{"formula": "Ag3CrS4", "sg": "I-42m", "xc": "r2SCAN", "second-order elastic constant C11 [GPa]": 77.5, "second-order elastic constant C12 [GPa]": 58.5, "second-order elastic constant C13 [GPa]": 54.7, "second-order elastic constant C33 [GPa]": 71.9, "second-order elastic constant C44 [GPa]": 9.5, "second-order elastic constant C66 [GPa]": 11.0}
{"formula": "CdZn3O4", "sg": "P3m1", "xc": "r2SCAN", "energy separation between the two highest valence bands [eV]": 0.00}
{"formula": "Sr2SiTe2Se2", "sg": "P2_1/m", "xc": "r2SCAN+rVV10", "Si 3p PDOS per atom integrated over occupied states": 2.4, "Te 5s PDOS per atom integrated over occupied states": 1.8, "occupied Te 5s band center relative to the valence band maximum [eV]": -10.63, "Te 5p PDOS per atom integrated over occupied states": 4.9, "occupied Te 5p band center relative to the valence band maximum [eV]": -1.94, "Se 4p PDOS per atom integrated over occupied states": 4.9}
{"formula": "PdCuAl3", "sg": "P3m1", "xc": "r2SCAN", "ρλ along the worst axis [×10⁻¹⁶ Ω m²]": 19.1}